formula & space group & theory & remark & formation energy per atom [eV/atom] \\
\hline
tetragonal Y-Lu-Bi compound YLuBi & No. 129 & r2SCAN & - & -0.74 \\
orthorhombic V-Cr-Al compound V6Cr5Al & No. 71 & PBEsol & - & -0.10 \\
monoclinic hafnium zirconium silicide HfZr7Si8 & No. 8 & PBEsol & - & -1.01 \\
orthorhombic zirconium iron boride ZrFe2B4 & No. 71 & r2SCAN & doubtful: it includes the strain energy of another functional's geometry & -0.42 \\
tetragonal Ba-Ag-In-Al compound Ba2AgIn4Al3 & No. 115 & BEEF-vdW & - & -0.26 \\
Mn3Ga5 & Pmmm & r2SCAN & - & -0.13 \\
tetragonal SnHg2GeP4 & No. 82 & PBEsol & - & 0.01 \\
tetragonal cadmium zinc sulfide Cd3Zn2S5 & No. 119 & PET-OMAD-S (machine-learned potential) & - & -0.70 \\
monoclinic SnBr2I2 & No. 15 & r2SCAN+D3(BJ) & - & -0.85 \\
orthorhombic GaCuSiSe4 & No. 40 & r2SCAN & - & -0.50 \\
CaLi4P2 & Cmmm & LDA & doubtful: it includes the strain energy of another functional's geometry & -0.65 \\
tetragonal Ca-Ag-In compound Ca3Ag2In & No. 123 & revTPSS & doubtful: it includes the strain energy of another functional's geometry & -0.30 \\
hexagonal Co-Cu-Pd compound Co4Cu3Pd & No. 187 & LDA & doubtful: it includes the strain energy of another functional's geometry & 0.16 \\
rhombohedral aluminum tin selenide Al4SnSe8 & No. 160 & r2SCAN-L & doubtful: it includes the strain energy of another functional's geometry & -0.78 \\
C5H8BrIN2OS & P-1 & HSE06+D3(BJ) & - & -0.33 \\
Cd7BeS6Se2 & P3m1 & SevenNet-0 (machine-learned potential) & - & -0.63 \\